Computed values

Tl3WO3F3 (space group R3, #146) (external pressure of 8 GPa) was studied in DFT (PBEsol), where its hole mass (harmonic mean over directions) equals 1.427 m_e.
TaS (space group P63/mmc) was studied in PET-OMat-S (machine-learned potential), where its shear modulus (Hill average) equals 107.6 GPa, its Young's modulus (Hill average) equals 273.3 GPa, its elastic constant C11 equals 304.5 GPa, its elastic constant C12 equals 155.3 GPa, its elastic constant C13 equals 128.1 GPa and its elastic constant C33 equals 346.4 GPa.